Within BEEF-vdW on rev-vdW-DF2 geometries, an ordered monolayer of the amine C4H11N (R-NH2 → RNH2*, R = butyl) on bare rutile TiO2(110) (remark: not checked against measurements; sensitive to the slab's thickness; a small difference, which magnifies errors) is found to have a differential reaction energy per molecule from 2.61 to 3.49 molecules/nm² (negative = favorable) of -0.4 eV.